Calculated properties

[r²SCAN+rVV10] diamond (110) face with all other surface sites capped by H atoms, reaction SiH2(g) → SiH2* (addition to dangling bonds; the Si atom bridges the two sites) at two bonded surface atoms (bare C and bare C), A = 1.07 nm² per surface cell: shorter of the two new Si-C bond distances in the product = 1.87 Å, length of the longer of the two newly formed Si–C bonds in the product = 1.87 Å
[r²SCAN+rVV10] a-SiO2 (4.1 F/nm²), etch step (*O)2SiF2 + CF2(g) → (*O)SiF2-CF2-*O (CF2 inserting into the Si-O back bond; once the site has reacted with 1 HF), starting coordination of one Si at the site: 2 F at 1.56, 1.57 Å + 2 O at 1.60, 1.60 Å, scissile bond 1.60 Å, A_cell = 1.45 nm² (remark: one patch of a glass that a learned potential made; one site of one small amorphous model; the surface is metastable, as it has a lower form): interatomic distance between the newly bonded Si and C atoms in the product = 1.89 Å, interatomic distance between the newly bonded O and C atoms in the product = 1.37 Å